First-principles data

We ran PBEsol on Heusler Ni2MnSn (+0.8% (111) biaxial strain) and found that its mean density of states in a window of roughly ±0.2 eV centred on E_F is 0.656 states/eV per atom, its mean magnitude of the group velocity on the Fermi surface is 4.369 10⁵ m/s, its near-E_F spin polarization is -27.87 %, its largest local magnetic moment (spin contribution) is 3.380 μ_B, its energy relative to the unstrained structure is 1.507 meV atom⁻¹ and its mean biaxial stress (tension positive) is 2.489 GPa. When monoclinic ScInO3 (C2/m) is calculated with PBEsol, the mass density is 5.502 g/cm^3, the average nearest-neighbor distance ⟨d_NN⟩ is 2.047 angstrom, the cell parameter a is 11.94 angstrom, the unit-cell edge length b is 3.208 angstrom, the unit-cell parameter c is 6.812 angstrom and the interaxial angle β in the conventional cell is 106.0 degrees.